Calculated properties

r²SCAN predicts that KBr·2H2O (space group I-42d) has an electronic permittivity by r2SCAN of 2.33.
r²SCAN predicts that Mg₃SbBr₃ (space group Pm-3m) has an electronic permittivity by r2SCAN of 5.17.
r²SCAN gives LiNaO (space group P4/nmm) an electronic permittivity by r2SCAN of 2.73.
r²SCAN gives CdNaCsO₂ (space group C2/c) an electronic permittivity by r2SCAN of 3.65.
r²SCAN gives WLi₃NaO₅ (space group P-1) an electronic permittivity by r2SCAN of 3.46.
r²SCAN predicts that BiCaCs (space group P4/nmm) has an electronic permittivity by r2SCAN of 6.12.
r²SCAN predicts that GaLiB₂O₅ (space group Pna2₁) has an electronic permittivity by r2SCAN of 2.59.
r²SCAN predicts that AlKICl₃ (space group Pna2₁) has an electronic permittivity by r2SCAN of 2.61.
r²SCAN gives GaSe (space group P-6m2) an electronic permittivity by r2SCAN of 6.86. As measured, it has an electronic permittivity of 6.73 (ε, in the basal plane, infrared reflectivity).
r²SCAN gives B₅SeS₄ (space group C2/m) an electronic permittivity by r2SCAN of 5.70.
r²SCAN predicts that BeK₂C₄ (space group I-42d) has an electronic permittivity by r2SCAN of 3.02.
r²SCAN gives WNaF₇ (space group R3) an electronic permittivity by r2SCAN of 2.06.
r²SCAN predicts that Al₃SbSe₄ (space group C2/m) has an electronic permittivity by r2SCAN of 5.61.
r²SCAN gives ZnCa₂N₂ (space group I4/mmm) an electronic permittivity by r2SCAN of 5.73.
r²SCAN predicts that pyrite-type FeSe₂ has an electronic permittivity by r2SCAN of 17.65.
r²SCAN gives Cu₃LaTe₃ (space group R-3) an electronic permittivity by r2SCAN of 11.58.